C12H14N2O6P2Zn (space group P-1, triclinic)
functional: r2SCAN+rVV10
24 component of the elastic stiffness tensor in Voigt notation: -3.1 GPa
25 component of the elastic stiffness tensor in Voigt notation: -1.0 GPa
26 component of the elastic stiffness tensor in Voigt notation: -5.5 GPa
34 component of the elastic stiffness tensor in Voigt notation: -5.3 GPa
35 component of the elastic stiffness tensor in Voigt notation: -0.3 GPa
36 component of the elastic stiffness tensor in Voigt notation: 2.7 GPa

Ba1 Bi2 Mg2 (space group P-3m1, trigonal)
functional: r2SCAN+rVV10
11 component of the elastic stiffness tensor in Voigt notation: 70.4 GPa
12 component of the elastic stiffness tensor in Voigt notation: 20.6 GPa
13 component of the elastic stiffness tensor in Voigt notation: 20.7 GPa
33 component of the elastic stiffness tensor in Voigt notation: 66.5 GPa
44 component of the elastic stiffness tensor in Voigt notation: 27.7 GPa
14 component of the elastic stiffness tensor in Voigt notation: 7.6 GPa

B5 Cu1 O10 Tb1 (space group Ibam, orthorhombic)
functional: DFT (r2SCAN)
44 component of the elastic stiffness tensor in Voigt notation: 146 GPa
55 component of the elastic stiffness tensor in Voigt notation: 34.5 GPa
66 component of the elastic stiffness tensor in Voigt notation: 21.9 GPa

Zn3BeS4 (space group P-43m)
functional: DFT (r2SCAN)
11 component of the elastic stiffness tensor in Voigt notation: 119 GPa
12 component of the elastic stiffness tensor in Voigt notation: 64.9 GPa
44 component of the elastic stiffness tensor in Voigt notation: 56.1 GPa

B2 Ba2 Mn1 O6 (space group C2/m, monoclinic)
functional: r2SCAN+U
11 component of the elastic stiffness tensor in Voigt notation: 187 GPa
12 component of the elastic stiffness tensor in Voigt notation: 95.3 GPa
13 component of the elastic stiffness tensor in Voigt notation: 35.4 GPa
22 component of the elastic stiffness tensor in Voigt notation: 234 GPa
23 component of the elastic stiffness tensor in Voigt notation: 58.1 GPa
33 component of the elastic stiffness tensor in Voigt notation: 98.8 GPa

Cl1 O1 Ti1 (space group Pmmn, orthorhombic)
functional: r2SCAN+U+rVV10
44 component of the elastic stiffness tensor in Voigt notation: 12.6 GPa
55 component of the elastic stiffness tensor in Voigt notation: 17.1 GPa
66 component of the elastic stiffness tensor in Voigt notation: 52.0 GPa

Ag1 C1 F3 O3 S1 (space group R-3, rhombohedral)
functional: r2SCAN+rVV10
15 component of the elastic stiffness tensor in Voigt notation: 0.3 GPa

Ag2 In2 Se1 Te3 (space group C2, monoclinic)
functional: r2SCAN+rVV10
44 component of the elastic stiffness tensor in Voigt notation: 18.6 GPa
55 component of the elastic stiffness tensor in Voigt notation: 11.9 GPa
66 component of the elastic stiffness tensor in Voigt notation: 19.8 GPa
15 component of the elastic stiffness tensor in Voigt notation: -5.7 GPa
25 component of the elastic stiffness tensor in Voigt notation: 0.7 GPa
35 component of the elastic stiffness tensor in Voigt notation: 5.1 GPa

Ir1 Pt1 Ti2 (space group P4/mmm, tetragonal)
functional: DFT (r2SCAN)
11 component of the elastic stiffness tensor in Voigt notation: 381 GPa
12 component of the elastic stiffness tensor in Voigt notation: 127 GPa
13 component of the elastic stiffness tensor in Voigt notation: 161 GPa
33 component of the elastic stiffness tensor in Voigt notation: 365 GPa
44 component of the elastic stiffness tensor in Voigt notation: 94.5 GPa
66 component of the elastic stiffness tensor in Voigt notation: 56.6 GPa

Mn2 O24 P6 Sb1 V3 (space group P1, triclinic)
functional: r2SCAN+U
45 component of the elastic stiffness tensor in Voigt notation: 0.7 GPa
46 component of the elastic stiffness tensor in Voigt notation: 10.5 GPa
56 component of the elastic stiffness tensor in Voigt notation: -0.3 GPa

F8 La1 Sb1 (space group P2_1/m, monoclinic)
functional: DFT (r2SCAN)
11 component of the elastic stiffness tensor in Voigt notation: 36.9 GPa
12 component of the elastic stiffness tensor in Voigt notation: 21.2 GPa
13 component of the elastic stiffness tensor in Voigt notation: 24.2 GPa
22 component of the elastic stiffness tensor in Voigt notation: 59.8 GPa
23 component of the elastic stiffness tensor in Voigt notation: 25.8 GPa
33 component of the elastic stiffness tensor in Voigt notation: 65.4 GPa

C14H19N3 (space group P2_1, monoclinic)
functional: r2SCAN+rVV10
46 component of the elastic stiffness tensor in Voigt notation: 0.1 GPa

Ru3 Y3 Zn8 (space group Immm, orthorhombic)
functional: DFT (r2SCAN)
44 component of the elastic stiffness tensor in Voigt notation: 42.6 GPa
55 component of the elastic stiffness tensor in Voigt notation: 52.4 GPa
66 component of the elastic stiffness tensor in Voigt notation: 61.6 GPa

Pt2 Si1 Sr2 (space group C2/c, monoclinic)
functional: DFT (r2SCAN)
46 component of the elastic stiffness tensor in Voigt notation: 6.3 GPa

S8 V9 (space group P1, triclinic)
functional: DFT (r2SCAN)
11 component of the elastic stiffness tensor in Voigt notation: 132 GPa
12 component of the elastic stiffness tensor in Voigt notation: 28.4 GPa
13 component of the elastic stiffness tensor in Voigt notation: 29.1 GPa
22 component of the elastic stiffness tensor in Voigt notation: 132 GPa
23 component of the elastic stiffness tensor in Voigt notation: 18.1 GPa
33 component of the elastic stiffness tensor in Voigt notation: 175 GPa

Bi2 Fe1 O8 Sb1 (space group Cmmm, orthorhombic)
functional: r2SCAN+U
11 component of the elastic stiffness tensor in Voigt notation: 334 GPa
12 component of the elastic stiffness tensor in Voigt notation: 13.6 GPa
13 component of the elastic stiffness tensor in Voigt notation: 169 GPa
22 component of the elastic stiffness tensor in Voigt notation: 331 GPa
23 component of the elastic stiffness tensor in Voigt notation: 80.3 GPa
33 component of the elastic stiffness tensor in Voigt notation: 303 GPa

ZnNiF5 (space group P21/c)
functional: r2SCAN+U
11 component of the elastic stiffness tensor in Voigt notation: 98.3 GPa
12 component of the elastic stiffness tensor in Voigt notation: 73.0 GPa
13 component of the elastic stiffness tensor in Voigt notation: 31.6 GPa
22 component of the elastic stiffness tensor in Voigt notation: 171 GPa
23 component of the elastic stiffness tensor in Voigt notation: 48.0 GPa
33 component of the elastic stiffness tensor in Voigt notation: 104 GPa

F6 K2 Mn1 Na1 (space group I4/mmm, tetragonal)
functional: r2SCAN+U
11 component of the elastic stiffness tensor in Voigt notation: 84.4 GPa
12 component of the elastic stiffness tensor in Voigt notation: 43.6 GPa
13 component of the elastic stiffness tensor in Voigt notation: 23.7 GPa
33 component of the elastic stiffness tensor in Voigt notation: 95.7 GPa
44 component of the elastic stiffness tensor in Voigt notation: 15.0 GPa
66 component of the elastic stiffness tensor in Voigt notation: 29.0 GPa

6H-CdI2 (space group P3m1, trigonal)
functional: r2SCAN+rVV10
11 component of the elastic stiffness tensor in Voigt notation: 45.3 GPa
12 component of the elastic stiffness tensor in Voigt notation: 17.4 GPa
13 component of the elastic stiffness tensor in Voigt notation: 8.5 GPa
33 component of the elastic stiffness tensor in Voigt notation: 22.5 GPa
44 component of the elastic stiffness tensor in Voigt notation: 5.7 GPa
14 component of the elastic stiffness tensor in Voigt notation: 0.3 GPa

Ba3 In1 P3 (space group Pnma, orthorhombic)
functional: r2SCAN+rVV10
11 component of the elastic stiffness tensor in Voigt notation: 59.6 GPa
12 component of the elastic stiffness tensor in Voigt notation: 28.2 GPa
13 component of the elastic stiffness tensor in Voigt notation: 22.4 GPa
22 component of the elastic stiffness tensor in Voigt notation: 79.4 GPa
23 component of the elastic stiffness tensor in Voigt notation: 22.1 GPa
33 component of the elastic stiffness tensor in Voigt notation: 56.7 GPa

SrLa2SnN4 (space group Cmcm)
functional: DFT (r2SCAN)
11 component of the elastic stiffness tensor in Voigt notation: 196 GPa
12 component of the elastic stiffness tensor in Voigt notation: 53.6 GPa
13 component of the elastic stiffness tensor in Voigt notation: 63.7 GPa
22 component of the elastic stiffness tensor in Voigt notation: 191 GPa
23 component of the elastic stiffness tensor in Voigt notation: 54.5 GPa
33 component of the elastic stiffness tensor in Voigt notation: 185 GPa

S2 Sr1 Te1 (space group C2/c, monoclinic)
functional: r2SCAN+rVV10
remark: elastically unstable
11 component of the elastic stiffness tensor in Voigt notation: 85.8 GPa
12 component of the elastic stiffness tensor in Voigt notation: 39.3 GPa
13 component of the elastic stiffness tensor in Voigt notation: 19.5 GPa
22 component of the elastic stiffness tensor in Voigt notation: 55.5 GPa
23 component of the elastic stiffness tensor in Voigt notation: 13.4 GPa
33 component of the elastic stiffness tensor in Voigt notation: 44.8 GPa

C1 N2 O2 Sc6 (space group C2/m, monoclinic)
functional: DFT (r2SCAN)
46 component of the elastic stiffness tensor in Voigt notation: -11.2 GPa

Fe8 Hf3 Mn1 (space group R3m, rhombohedral)
functional: DFT (r2SCAN)
11 component of the elastic stiffness tensor in Voigt notation: 285 GPa
12 component of the elastic stiffness tensor in Voigt notation: 92.8 GPa
13 component of the elastic stiffness tensor in Voigt notation: 84.7 GPa
33 component of the elastic stiffness tensor in Voigt notation: 293 GPa
44 component of the elastic stiffness tensor in Voigt notation: 87.0 GPa
14 component of the elastic stiffness tensor in Voigt notation: -12.1 GPa